First-principles data

compound & symmetry & method & result \\
\hline
magnesium tin telluride MgSn$_{2}$Te$_{3}$ & P$\bar{3}$m1, #164 & TM & density of states within about 0.2 eV of the Fermi energy 0.023 states/eV per atom \\
Na$_{2}$ScBO$_{4}$ & I$\bar{4}$ & SevenNet-0 (machine-learned potential) & heat of formation -2.47 eV atom⁻¹ \\